[MACE-MPA-0 (machine-learned potential)] hcp Mg (P63/mmc), -1.2% biaxial strain in the (11-20) plane: energy relative to the unstrained cell = 1.408 meV/atom, mean in-plane stress, positive in tension = -0.823 GPa